Simulation summary

Within r2SCAN+D4, Hg(SeCN)2 (space group P2_1/c) is found to have a smallest separation ΔE_min to the next band for near-edge hole states of 0.00 eV, a hole effective mass in the lightest direction of 0.57 m0, a maximum eigenvalue of the hole effective-mass tensor of 8.10 m0 and an energy separation between the highest and second-highest valence bands at the VBM k-point of 0.10 eV. GST124 (GeSb2Te4) (space group R3m) was studied in r2SCAN+D4, where its smallest separation ΔE_min to the next band for near-edge hole states equals 0.54 eV, its hole effective mass in the lightest direction equals 0.22 m0, its maximum eigenvalue of the hole effective-mass tensor equals 0.64 m0, its energy separation between the highest and second-highest valence bands at the VBM k-point equals 1.25 eV and its n-type Fermi surface complexity factor N_v*K* equals 20.8.